| Crystal | Space group | Case | Theory | Result |
|---|---|---|---|---|
| Si2N2O | Cmc21 | C on N's site, charge +1, C1 symmetry | DFT (r2SCAN) | interatomic distance d_C–Si from the defect C, averaged over 3 adjacent Si atoms 1.837 Å; total spin magnetic moment 0 Bohr magnetons |
| Si | - | C–Zn complex (C_Si–Zn_Si), charge state -1, Cs symmetry, close to C3v | DFT (r2SCAN) | C–Si separation averaged over 3 neighbours of the defect's carbon atom (64-site supercell, single-k-point sampling) 1.955 Å; total spin magnetic moment 1 Bohr magnetons |